DFT results

When the (Al_B–B_N) defect complex in h-boron nitride [P63/mmc] (at the measured lattice, charge +3, spin 1/2, about Cs symmetry, nucleus: B with 3 N at 1.42 to 1.51 Å, 2.55 Å from the atom with the most spin, mean of 2 alike) is calculated with DFT-HSE06, the ¹¹B quadrupolar coupling constant CQ is 3.66 MHz, the nuclear quadrupole coupling asymmetry η is 0.45, the net spin within the atom's Voronoi cell is 0.015 electrons, the site-projected net spin of s character (PAW sphere) is 0.004 electrons and the Np↑ − Np↓ in the atom's PAW sphere is 0.009 electrons.
When the point defect Cu_Ga in zinc blende gallium phosphide [F-43m] (charge -1, spin 1/2, about C1 symmetry, nucleus: Cu with 4 P at 2.29 to 2.30 Å, part of the defect and with the most spin) is calculated with DFT-HSE06 (remark: transition-metal guests' couplings missed their lab check; the orbital term is left out, and may be large), the ⁶³Cu anisotropic hyperfine constant b (A∥ = a + 2b) is -97.4 MHz.
When the point defect Fe_Zr in monoclinic zirconia (net spin 5 μB at charge +1 and 4 μB at charge 0) is calculated with DFT-r2SCAN (remark: the spin is unsure; from an extrapolated curve; such values missed their lab check), the ΔE_rel at q = +1, initial geometry q = 0 is 0.83 eV and the Huang–Rhys factor on the q = +1 potential energy surface, starting from the q = 0 structure is 24.
When dissociation of adsorbed PtO(acac) into adsorbed PtO and adsorbed acetylacetonate on the (111) surface of Pt (acac: acetylacetonate) is calculated with harmonic transition-state theory on r²SCAN+rVV10//rev-vdW-DF2 (remark: the same calculation in rev-vdW-DF2 missed its lab check on barriers; may include the slab's own magnetism), the log₁₀ of the forward rate constant kf (s⁻¹) at 200 °C is 0.7, the log₁₀ of the forward rate constant kf (s⁻¹) at 300 °C is 3.0, the log₁₀ of the forward rate constant kf (s⁻¹) at 400 °C is 4.7 and the log₁₀(k_−1/s⁻¹), reverse step, per site with θ = 1 for each reacting adsorbate, T = 300 °C is 7.6.
When a random atom in a-In-Ga-O (cation ratio In:Ga = 1:2) (defect-free) is calculated with r²SCAN ΔSCF (remark: not checked against measurements; a learned potential made the glass), the average Ga 2p chemical shift from the mean gallium binding energy in the defect-free film (16 sites) is -0.12 eV, the Ga 2p chemical shift with respect to the average Ga 2p binding energy in the defect-free film, lowest of 16 sites is -0.53 eV, the Ga 2p core-level binding energy shift relative to the Ga average in the defect-free film (maximum over 16 sites) is 0.31 eV, the 1-sigma scatter of the gallium 2p core-electron binding energy shift (ΔCEBE) across 16 sites is 0.25 eV, the ΔEB(Ga 2p) relative to the Ga average in the defect-free film (mean of the 7 sites coordinated to 4 O) is -0.16 eV and the ΔEB(Ga 2p) relative to the Ga average in the defect-free film (mean of the 8 sites coordinated to 5 O) is -0.09 eV.
We ran r²SCAN+rVV10//rev-vdW-DF2 on scission of SiCH3* into CH3* and Si* on an Si-terminated Mo5Si3(110) surface (remark: the same calculation in rev-vdW-DF2 missed its lab check; a much lower path may exist) and found that its activation energy from the adsorbed reactant is 1.62 eV.
We ran r²SCAN+rVV10 on the reaction Si-O + H2S → Si-SH + H-O of one molecule with one Si-O bond in BPSG with an atomic ratio B:P:Si = 3:2:14 (modeled as Si28B6P4O75) (at one 1.6 Å bond picked for a low product, with the attacked Si bonded to 4 O, and the leaving O to 1 B and 1 Si at an angle of 140° to the bond, with the molecule beside it, before it reacts) (remark: the glass is a bond-switching model) and found that its separation between the Si under attack and the departing O is 1.60 Å, its separation between the Si under attack and the incoming molecule's S is 4.25 Å, its S–H distance (S from the molecule, H the transferred atom) is 1.34 Å and its distance between the leaving O and the transferred H is 2.91 Å.
When an O vacancy with added F near the interface of SiO2 on the polar faces of 4H-SiC (model 3) (0.8 Å into the amorphous SiO2 from interface 1, the Si face, (0001), of 4H-SiC against SiO2) is calculated with DFT-r2SCAN (remark: one site in one model; its depth differs with its charge; not checked against measurements), the binding energy (positive if bound) relative to interstitial F 3.1 Å into the amorphous SiO2 (Fermi level at the VBM of 4H-SiC) is 3.51 eV.